Calculated properties

formula & space group & functional & theoretical band gap [eV] \\
\hline
BiCoNb$_{3}$ & P2$_{1}$/m, no. 11 & DFT (PBEsol) & 0.00 \\
La$_{2}$Na$_{2}$AsCl$_{5}$ & I4/mmm, no. 139 & r²SCAN+D3(BJ) & 0.29 \\